transition-state theory on HSE06-D3(BJ)//r²SCAN+rVV10 with a CCSD(T) cluster correction predicts that the reaction O-AlMeCl* + H2O2 → O-AlCl(OOH)* + CH4 (co-reactant's ligand exchange; following O-H* + AlMe2Cl → O-AlMeCl* + CH4; the grafted Al is bonded to one O and one OH of the surface) on α-cristobalite SiO2(101) at a hydroxyl coverage of 4.9 nm⁻² (one OH per silanol Si) (simulation cell of area 1.63 nm²) (remark: r2SCAN+rVV10 missed its lab check on barriers) has a log10 of the rate constant (s⁻¹) for reaction from the adsorbed state at 300 °C of 2.1 and a log10 of the rate constant (s⁻¹) for reaction from the adsorbed state at 400 °C of 3.6.